{"formula": "Zn substituting for Si at the (011) twin boundary in C54 TiSi2", "case": "3.53 solute atoms per nm², with a the shortest axis and c the longest", "xc": "r2SCAN + Landauer transport", "remark": "this method missed its lab check on pure metals' clean boundaries; may not be converged", "increase in resistance-area product over the clean boundary [fΩ m²]": 0.704, "Sharvin-corrected specific resistance [fΩ m²]": 1.53, "average electron reflection coefficient [%]": 48.3, "area-normalized Landauer conductance [×10¹⁵ S/m²]": 0.3158}
{"formula": "Si vacancy near the interface of SiO2 on 4H-SiC(11-20)", "case": "3.8 Å into the 4H-SiC from interface 2, at a site bonded to 4 C", "xc": "HSE06", "remark": "one site in one model; this method missed its lab check", "Fermi level above the amorphous SiO2 VBM at which charge states -2 and -3 have equal formation energy [eV]": 4.94, "trap depth below the conduction band of amorphous SiO2, -2/-3 transition [eV]": 2.53}
{"formula": "gas-phase dissociation ZnEt2(PMe3) → ZnEt2 + PMe3", "xc": "r2SCAN-D4//ωB97X-D3(BJ)", "remark": "not checked against measurements", "BDE at 0 K [eV]": 0.39}
{"formula": "reaction Ru(hfac)2(CO)2* + O* → Ru(CF3C(O)CC(CF3)O)(hfac)(CO)2* + OH* on Ru(0001)", "case": "hfac: hexafluoroacetylacetonate", "xc": "optB88-vdW//rev-vdW-DF2", "remark": "the same calculation in rev-vdW-DF2 missed its lab check", "activation barrier with respect to the separately adsorbed reactants [eV]": 2.45}